DFT results

| crystal | system | functional | remark | initial-state O 1s binding-energy shift (relative to its element's mean in the defect-free film) [eV] | initial-state O 1s binding-energy shift (relative to the same atom without the defect) [eV] |
|---|---|---|---|---|---|
| low-density a-InGaZnO<sub>4</sub> (ρ = 5.24 g/cm³) | O atom (bonded to 2 In, 1 Ga and 1 Zn; 3.83 Å from the defect) at an O vacancy holding one H (charge -1; as H on metal; the missing O was bonded to 2 In and 1 Ga; nearest metals Ga at 1.8 Å, In at 2.2 Å, In at 2.5 Å, Ga at 3.2 Å and In at 3.5 Å) | r2SCAN meta-GGA | not checked against measurements; a learned potential made the glass; metals trap two of the electrons, and in HSE06 such forms are almost never as stable as charge +1; includes a lasting rearrangement of the glass; without the cell's charged background, about 0.2 eV higher per unit of positive charge; with the core hole its sign may differ | 0.19 | -0.33 |